{"compound": "ZnSnSeTe", "space_group": "P-6m2", "method": "LDA", "remark": "doubtful: it includes the strain energy of another functional's geometry", "enthalpy of formation [eV per atom]": -0.1}
{"compound": "AsBr2KSr2", "space_group": "P-6m2", "method": "PBEsol", "remark": "doubtful", "average electronic part of the relative permittivity": 5.626, "directionally averaged long-wavelength refractive index": 2.372}
{"compound": "yttrium mononitride", "space_group": "P63/mmc", "system": "P63/mmc before relaxation", "method": "PET-MAD-S 1.6 (machine-learned potential)", "enthalpy of formation [eV per atom]": -1.9, "observed": "YN (fcc, Fm-3m): formation enthalpy -1.55 eV/atom (298 K)"}
{"compound": "HfWO5", "space_group": "Pm", "system": "-1% biaxial strain in the (001) plane", "method": "PBEsol", "a [Å]": 3.836, "b lattice parameter [Å]": 3.757, "lattice parameter c [Å]": 6.576, "theoretical density [g/cc]": 7.833, "average distance from each atom to its closest neighbor [Å]": 1.892, "shortest bond length from O to its first coordination sphere [Å]": 1.790}
{"compound": "Sr2RuSnO6 (strontium ruthenium tin oxide)", "space_group": "I4/m", "system": "uniaxial strain ε = +0.8% along [001]", "method": "PBE", "density of states within about 0.2 eV of the Fermi energy [states/eV per atom]": 0.455, "DOS spin polarization near EF [%]": -99.60, "maximum local spin moment [μB]": 1.411, "strain energy [meV/atom]": 0.686, "uniaxial stress σ (positive in tension) [GPa]": 1.587}
{"compound": "W2RuAl5 intermetallic", "space_group": "P4/mmm", "method": "PBEsol", "atomic volume [Å³/atom]": 15}
{"compound": "TiHf2NbO8 (titanium hafnium niobium oxide)", "space_group": "Cmmm", "method": "MACE-MPA-0 (machine-learned potential)", "GH [GPa]": 83.10, "polycrystalline Young's modulus (Hill) [GPa]": 218.6, "Hill-averaged Poisson ratio": 0.315, "longitudinal wave velocity of the polycrystalline aggregate [km s⁻¹]": 6.584, "S-wave velocity of the polycrystalline material [km s⁻¹]": 3.421, "Debye temperature ΘD from the average sound velocity [K]": 495.2}
{"compound": "AlGa2P2Sb", "space_group": "Cm", "method": "PBE", "me* [m₀]": 0.22}
{"compound": "BaSb2 (barium antimonide)", "space_group": "Pa-3", "method": "PBE", "theoretical density [g/cc]": 4.497, "average distance from each atom to its closest neighbor [Å]": 2.966, "a [Å]": 8.255, "smallest separation between any barium atom and another atom [Å]": 3.527}
{"compound": "ordered Sn0.25Si0.75C", "space_group": "P3m1", "system": "(0001) in-plane biaxial strain of +3%", "method": "PBEsol", "theoretical minimum direct band gap [eV]": 2.605}
{"compound": "CuAu-ordered In0.5Ga0.5P", "space_group": "P-4m2", "method": "GW (G0W0@PBEsol)", "theoretical minimum direct band gap [eV]": 1.676, "observed": "In0.5Ga0.5P (alloy, F-43m): band gap 1.9 eV (298 K, direct, random alloy (disordered Ga/In))"}
{"compound": "LuInN2", "space_group": "P3m1", "system": "on the lattice of ScInN2", "method": "GW (G0W0@PBE)", "remark": "doubtful", "theoretical minimum direct band gap [eV]": 1.488}
{"compound": "HfZr5O6", "space_group": "P-6", "method": "PBEsol", "density of states within about 0.4 eV of the Fermi energy [states/eV per atom]": 0.087}
{"compound": "wurtzite AlN", "space_group": "P63mc", "system": "+3.6% biaxial strain in the (0001) plane", "method": "r²SCAN", "lowest zone-centre optic mode frequency (negative when imaginary) [cm⁻¹]": 260.9, "average electronic part of the relative permittivity": 4.300, "observed": "unstrained AlN (P63mc): electronic permittivity 4.6"}
{"compound": "LaLuO7Si2", "space_group": "C2", "system": "+6.75% shear, axes [100] and [010]", "method": "PBE", "strain energy [meV/atom]": 8.059, "shear stress [GPa]": 2.781}
{"compound": "ordered Cd0.5Hg0.5Te", "space_group": "P3m1", "system": "(0001) plane strained biaxially by +1.5%, remaining dimensions unchanged", "method": "Stillinger-Weber (force field)", "strain energy [meV/atom]": 4.627, "average of the two in-plane principal stresses (tension taken as positive) [GPa]": 1.422}